Calculated properties

With HSE06, we obtain for Nb on Hf's site next to interstitial F in monoclinic HfO2 (P21/c) (charge +1, spin 1/2, about C1 symmetry, nucleus: F with 2 O at 2.09 to 2.34 Å and 3 Hf at 2.23 to 2.42 Å, part of the defect, 2.09 Å from the atom with the most spin) a net spin on the atom (in its Voronoi cell) of 0.090 electrons, a net s spin on the atom (in its PAW sphere) of 0.004 electrons and a net p spin on the atom (in its PAW sphere) of 0.084 electrons. Calculations on an In atom (bonded to 5 O and 1 H; to 5 O without the defect; 1.96 Å from the defect) at an O vacancy with one H 3.5 Å away (charge -1; as H on metal; the missing O was bonded to 2 In and 1 Zn; the metals nearest to the vacant site are In at 1.6 Å, Zn at 1.7 Å, Zn at 1.8 Å, In at 3.6 Å and Zn at 4.0 Å) in non-crystalline In–Ga–Zn oxide with [In]:[Ga]:[Zn] = 2:1:2 with LAK on r²SCAN geometries (remark: such values missed their lab check, which had only other elements; a learned potential made the glass; metals trap two of the electrons, and in HSE06 such forms are almost never as stable as charge +1) yield a quadrupole coupling C_Q of ¹¹⁵In of -117 MHz. Calculations on a single F atom inserted into amorphous Ir45Ta55 (single cell, lowest-energy site, Ta neighbors at 2.08, 2.13 and 2.17 Å, no ZPE) with RPBE on rescaled r²SCAN geometries (remark: not checked against measurements; a site's energy may be too low, if the glass itself settled; a most stable site has a host atom moved to another place, and a lower one may have been missed; the search's rougher settings may have chosen the wrong site or path; a learned potential made the glass) yield a solution energy at the most stable site (per atom, from F2 gas) of -2.22 eV. Calculations on the (C_N + C_B) complex in h-boron nitride (at the measured lattice, charge -1, spin 1/2, about C2v symmetry, nucleus: B with 2 N at 1.46 to 1.47 Å and 1 C at 1.48 Å, 2.51 Å from the atom with the most spin, mean of 2 alike) with r²SCAN on HSE06 geometries (remark: in a test radical the isotropic part was over 25% off the all-electron value) yield an isotropic ¹¹B hyperfine coupling a of 10.5 MHz and an axial ¹¹B hyperfine coupling b (A∥ = a + 2b) of 4.33 MHz. With r2SCAN, we obtain for an In atom (bonded to 5 O and 1 H; to 6 O without the defect; 2.19 Å from the defect) at an O vacancy holding one H (charge -1; as H on metal; the missing O was bonded to 2 In and 1 Ga; nearest metals Ga at 1.9 Å, In at 2.3 Å, In at 2.3 Å, In at 3.3 Å and In at 3.5 Å) in amorphous In-Ga-Zn oxide (In:Ga:Zn = 3:2:1) (remark: not checked against measurements; a learned potential made the glass; it may ionize in a larger cell; metals trap two of the electrons, and in HSE06 such forms are almost never as stable as charge +1; without the cell's charged background, about 0.2 eV higher per unit of positive charge; with the core hole its sign may differ) an initial-state In 1s binding-energy shift (relative to its element's mean in the defect-free film) of -0.02 eV and an initial-state In 1s binding-energy shift (relative to the same atom without the defect) of 0.47 eV. Calculations on the reaction I(g) → I(surface) on TiN(100) + 5.6 I/nm² (adsorbed on the bare surface) (in-plane supercell area: 0.71 nm2) with r²SCAN+rVV10 (remark: not checked against measurements) yield a mean reaction energy (from zero up to this coverage) of -2.87 eV. With optB86b-vdW, we obtain for the AbC BcA-stacked PtSSe/PtS2 heterobilayer with PtSSe on top, ordered S-Pt-Se from the bottom (stacking listed bottom to top, anions in uppercase, layers strained to a common in-plane lattice constant) (remark: not checked against measurements; sensitive to the choice of valence shells) an energy relative to AbC AbC stacking of 61.44 meV per unit cell and an interlayer spacing between the facing atomic planes of 2.974 Å. With r2SCAN, we obtain for vacancy-mediated migration of Cd in RuSi (ruthenium monosilicide) (Pm-3m) (Si sublattice, paired with V_Si, rich limits at the elemental references or the onset of spontaneous vacancy formation, other compounds not considered) (remark: this method missed its lab check; may not be converged with the cell's size; diffusion in real samples may be far faster) an activation energy of diffusion with equilibrium vacancies (Ru-rich) of 2.47 eV and an activation energy of diffusion with equilibrium vacancies (Si-rich) of 2.74 eV. Calculations on the (Si_Al + N_O) complex in theta-aluminum(III) oxide (C2/m) (ground-state configuration in each charge state) with DD-r²SCAN (remark: the supercell may bias an open shell's anisotropy; not checked against measurements) yield a slope of the formation energy with tensile biaxial strain in the (001) plane (charge +1, Fermi level at the valence band top) of -64 meV/% and a slope of the formation energy with tensile strain under uniaxial stress along [100] (charge +1, Fermi level at the valence band top) of -31 meV/%. With RPBE//r²SCAN+rVV10, we obtain for the removal of one surface atom as IrF6(g) on Ir(100) slab, initially bare, with F surface coverage of 10.2 atoms per square nanometre (in-plane supercell area: 1.18 nm2) (remark: not checked against measurements; an upper bound) a removal energy (at the easiest site found, with any ligands taken from the surface) of 2.93 eV. Calculations on a surface C atom (bonded to H and 3 C; 0.1 Å above the adsorbate-free surface's top heavy atom) beside reacted MeOH (split into CH3O (on C) and H (on C)) on bare diamond(100) with an (2×1) reconstruction of symmetric dimers (surface coverage 0.99 nm⁻²) with r²SCAN on r²SCAN+rVV10 geometries (remark: other products may be lower) yield a Bader charge of C (ground state) of 0.01 e and a Bader charge of C (with the core hole, counting its charge) of -0.95 e. Calculations on the step with initial state CN* and final state C* + N* on Rh (100) with optB88-vdW//rev-vdW-DF2 (remark: not checked against measurements) yield a reaction energy (each species adsorbed separately) of -0.42 eV. Calculations on an O atom (neighbours Zn at 1.96 Å (which has 4 O), In at 2.11 Å (5 O), In at 2.23 Å (6 O), In at 2.46 Å (5 O); 2.14 Å from the defect) at an O vacancy (charge +2; the missing O was bonded to 2 In and 1 Ga; nearest metals In at 1.7 Å, Ga at 2.1 Å, In at 2.5 Å, Ga at 2.8 Å and Zn at 3.0 Å) in non-crystalline In–Ga–Zn oxide with [In]:[Ga]:[Zn] = 2:3:1 with LAK with a full core hole on r²SCAN geometries (remark: such values missed their lab check; a learned potential made the glass; includes a lasting rearrangement of the glass) yield a shift of the onset of the O K-edge absorption (relative to the same atom without the defect) of -0.06 eV and a shift of the centroid of the O K-edge absorption (relative to the same atom without the defect) of -0.38 eV. With binary-encounter-Bethe (BEB) theory on G0W0 levels//ωB97X-D3(BJ), we obtain for gaseous BH2(OiPr) (name: isopropoxyborane) (remark: not checked against measurements) an electron-impact ionization rate coefficient (Maxwellian electrons, kT = 2 eV) of 1.4e-16 m³/s, an electron-impact ionization rate coefficient (Maxwellian electrons, kT = 3 eV) of 1.6e-15 m³/s, an electron-impact ionization rate coefficient (Maxwellian electrons, kT = 5 eV) of 1.3e-14 m³/s and an electron-impact ionization rate coefficient (Maxwellian electrons, kT = 10 eV) of 7.8e-14 m³/s. With rev-vdW-DF2, we obtain for the band of the C-C stretch of CH bonded to two C (mixed with the bend of CH bonded to two C; the 3rd highest in wavenumber of 4 such; one mode per cell) at the reacting site after the step Si-H* + SiPh(OMe)3 → Si-SiPh(OMe)2* + MeOH on Si(100)-(2×1)-H phase with all dimers doubly occupied as H–Si–Si–H (slab model with a cell area of 1.2 nm²) (remark: the product may have lower forms) a mean length of the stretching bonds of 1.404 Å. With r2SCAN, we obtain for an O atom (bonded to 3 Ga; 2.72 Å from the defect) at an O vacancy (charge 0; the missing O was bonded to 2 Ga and 1 Zn; nearest metals Zn at 1.6 Å, Ga at 1.7 Å, Ga at 1.7 Å, Ga at 3.2 Å and Ga at 3.7 Å) in amorphous Ga-Zn-O with Ga:Zn = 5:1 (remark: such values missed their lab check; a learned potential made the glass) a quadrupole coupling C_Q of ¹⁷O of 6.93 MHz and a field-gradient asymmetry η of 0.06. Calculations on gallium atom replacing molybdenum in a free-standing 2H-MoSe2 monolayer with dielectric-dependent range-separated hybrid r²SCAN (remark: such values missed their lab check) yield a transition level above valence band (+1/0) of 0.30 eV, a transition level below conduction band (+1/0) of 2.14 eV, a transition level relative to the vacuum level (+1/0) of -5.69 eV, a transition level above valence band (0/-1) of 1.42 eV, a transition level below conduction band (0/-1) of 1.02 eV and a transition level relative to the vacuum level (0/-1) of -4.57 eV. With HSE06 on r²SCAN+rVV10 geometries, we obtain for polar orthorhombic ZrO2 (space group Pca2_1) with 9.38% of the cations replaced by La and 9.38% by V (zero pressure, single Zr26La3V3O64 SQS realization, uniform (no nucleation or domain walls) switching through the tetragonal phase) (remark: not checked against measurements; the polar phase is strongly distorted; the tetragonal structure is distorted; the reversed state isn't stable) a barrier to reach the tetragonal phase of 20.0 meV per formula unit. With rev-vdW-DF2//r²SCAN+rVV10, we obtain for the reaction O-H* + SnCl4 → O-SnCl3* + HCl (first ligand exchange) on a-InGaZnO4 (6.9 OH/nm²) (computational cell spanning 1.16 nm^2) (remark: r2SCAN+rVV10 missed its lab check on barriers; a higher saddle may lie on the way; no saddle was found; one patch of a glass that a learned potential made; other bonds change too) an activation barrier (from the adsorbed state) of 1.19 eV. Calculations on a Cl atom (in Cl4W; bonded to W; one of 4 alike) of the adsorbed product of the step O-H* + O-WCl5* → (O)2WCl4* + HCl (earlier: WCl6 binds at O-H and loses Cl as HCl) on a-SiO2 (4.1 OH/nm²) (surface coverage 0.69 nm⁻²) with r²SCAN ΔSCF on r²SCAN+rVV10 geometries (remark: its lab check passed, but had no case like this; one small patch, and a learned potential made the glass; the surface is metastable, as it has a lower form; the product may have lower forms; less sure, as electrons probably drifted into a level that the hole pulls down) yield a core-level Cl 2p3/2 binding energy (from the vacuum level of the adsorbate-free surface, calibrated to one measured line) of 204.68 eV. Calculations on a C atom (in C4H9S; bonded to 2 H and 2 C; one of 2 alike) of reacted BuSH (split into C4H9S (on Mo) and H (on Mo)) on Mo(110) with one threefold-site O atom per two top-layer Mo atoms (2×1 periodicity) (surface coverage 0.89 nm⁻²) with RPBE ΔSCF on r²SCAN+rVV10 geometries (remark: not checked against measurements; other products may be lower; the hole is probably overscreened in this small cell) yield a core-level C 1s binding-energy shift (relative to C bonded to 2 H and 2 C in gaseous BuSH, the lower in binding energy of 2 such, after adding the adsorbate-free surface's work function) of -0.95 eV. With r²SCAN+rVV10, we obtain for a gain peak (mostly the C-H stretch of CH3 bonded to Ru and Si; the higher in wavenumber of 2 such) in the infrared difference spectrum (after less before, reacting groups only, field normal to the surface, 20 cm-1 line width) of the step SiHMe3 → SiMe3* + H* on bare Ru(0001) (1.0 nm² cell) (remark: such values missed their lab check in r2SCAN+rVV10; the product may have lower forms) a harmonic wavenumber of 3021 cm-1. With r2SCAN, we obtain for an O atom (bonded to 1 In and 3 Zn; 2.71 Å from the defect) at an O vacancy holding two H (charge 0; as two H on metals; the missing O was bonded to 1 In and 2 Zn; nearest metals Zn at 2.0 Å, In at 2.1 Å, Zn at 2.3 Å, In at 3.4 Å and In at 3.4 Å) in amorphous In-Zn-O with In:Zn = 2:1 (remark: not checked against measurements; a learned potential made the glass; with the core hole its sign may differ) an initial-state O 1s binding-energy shift (relative to its element's mean in the defect-free film) of -0.28 eV and an initial-state O 1s binding-energy shift (relative to the same atom without the defect) of 0.06 eV. Calculations on an O atom (neighbours Ga at 1.80 Å (which has 4 O), In at 2.07 Å (6 O), In at 2.20 Å (4 O); 2.87 Å from the defect) at an O vacancy with one H 2.6 Å away (charge -1; as H on metal; the missing O was bonded to 2 In and 1 Ga; the metals nearest to the vacant site are Ga at 1.6 Å, In at 1.9 Å, In at 2.0 Å, Ga at 3.6 Å and In at 3.7 Å) in amorphous In-Ga oxide (In:Ga = 1:1) with r²SCAN ΔSCF (remark: not checked against measurements; a learned potential made the glass; metals trap two of the electrons, and in HSE06 such forms are almost never as stable as charge +1; without the cell's charged background, about 0.2 eV higher per unit of positive charge) yield a core-level O 1s binding-energy shift (relative to its element's mean in the defect-free film) of 0.15 eV. Calculations on the protonolysis reaction ReCl5(g) + H2O2(g) → Re(OOH)Cl4(g) + HCl(g) with r²SCAN-D4//ωB97X-D3(BJ) (remark: the same calculation in ωB97M-V missed its lab check on activation energies; strong spin-orbit coupling is left out) yield an activation enthalpy at 298 K (from separated reactants, triplet path) of -16.5 kJ/mol. Calculations on H at an N vacancy near the interface of hexagonal BN with monolayer MoS2 (1.8 Å into the h-BN from interface 1) with TASK (remark: one site in one model; shallow levels aren't counted; includes a wider rearrangement of the stack; its depth differs with its charge) yield a stable charge with the Fermi level at the VBM of monolayer MoS2 of 2 e and a stable charge with the Fermi level at the CBM of monolayer MoS2 of 0.00 e. With optB88-vdW//rev-vdW-DF2, we obtain for the reaction Al(dmap)Cl* → Al(dmap)* + Cl* on Al/Cu-terminated η2-CuAl(001) (axes b < c < a) (dmap: 1-dimethylamino-2-propoxide) (remark: the same calculation in rev-vdW-DF2 missed its lab check; the saddle has no imaginary mode on a rigid slab) an activation barrier from the adsorbed reactant of 0.42 eV. Calculations on an F atom (bonded to W; F-W 1.83 Å; one of 2 alike) of intact adsorbed WF6 on bare monoclinic ZrO2(-111) (coverage 0.75 per nm²) with PBEsol ΔSCF on r²SCAN+rVV10 geometries (remark: not checked against measurements; at best metastable, as a reacted form is lower; less sure, as electrons probably drifted into a level that the hole pulls down) yield a core-level F 1s binding-energy shift (relative to F bonded to W in gaseous WF6) of -2.29 eV. With HSE06, we obtain for Pt on Si's site near the interface of pseudomorphic Si0.75Ge0.25 on Si(001) (depth 2.1 Å in Si0.75Ge0.25 from interface 1, 4 Si nearest neighbours) (remark: one site in one model; shallow levels aren't counted) a stable charge with the Fermi level at the VBM of Si0.75Ge0.25 of 0.00 e and a stable charge with the Fermi level at the CBM of Si0.75Ge0.25 of -1 e. Calculations on K_i in cubic cadmium monosulfide (F-43m) (chemical potentials referenced to the elemental phases) with rev-vdW-DF2 with HSE06 band edges (remark: a lower state may be missing; not checked against measurements) yield a formation energy with Fermi level in mid gap of -0.22 eV and a most stable charge with Fermi level in mid gap of 1 e. With r²SCAN with half a core hole, we obtain for an O atom (neighbours Ga at 1.87 Å (which has 4 O), In at 2.18 Å (5 O), In at 2.26 Å (3 O), In at 2.34 Å (6 O); 2.45 Å from the defect) at an O vacancy (charge 0; the missing O was bonded to 2 In and 1 Ga; nearest metals In at 1.4 Å, Ga at 1.8 Å, In at 2.9 Å, In at 3.3 Å and Zn at 3.5 Å) in non-crystalline In–Ga–Zn oxide with [In]:[Ga]:[Zn] = 3:1:1 (convolved with a 1 eV broadening function, energies calibrated on the observed peak of ZnO) (remark: such values missed their lab check; a learned potential made the glass; includes a lasting rearrangement of the glass) a peak energy of the O K-edge absorption (5th of 5 peaks) of 546.1 eV. Calculations on the (Si_Ga + Ca_Ga) complex in wurtzite gallium mononitride (charge 0, atom: Ca with 4 N at 2.21 to 2.26 Å, part of the defect) with r²SCAN ΔSCF (remark: such values missed their lab check, which had only other elements) yield a core-level Ca 2p binding-energy shift (relative to Ca on Ga's site at charge -1) of 0.55 eV, an initial-state part of the Ca 2p shift (relative to Ca on Ga's site at charge -1) of 0.54 eV and a final-state (screening) part of the Ca 2p shift (relative to Ca on Ga's site at charge -1) of 0.01 eV.